{"compound": "wurtzite GaN", "space_group": "P63mc, hexagonal", "system": "missing nitrogen atom (V_N), M_tot = 0 μ_B at q = +3, M_tot = 1 μ_B at q = +2", "method": "HSE06", "remark": "one charge is never the lowest (negative U); from an extrapolated curve; such barriers missed their lab check, and real ones can be far lower", "classical capture barrier from the configuration-coordinate curves (electron capture at charge +3) [eV]": 0.82}
{"compound": "AlF-covered Al-terminated Al3Ta(110)", "system": "surface cell area 1.4 nm²", "method": "rev-vdW-DF2", "remark": "at best metastable in rev-vdW-DF2; lies above a mixture of thinner and denser layers in rev-vdW-DF2", "work function (6.5 per nm²) [eV]": 4.58}